Simulation summary

We ran HSE06, with the vacuum from r2SCAN+rVV10 on the (0001) face of rhombohedral Rb3Cu3Sb2 (rubidium copper antimonide) (R-3m) and found that its HSE06 ionization potential of the most stable surface is 3.15 eV and its EA (HSE06) is 1.27 eV.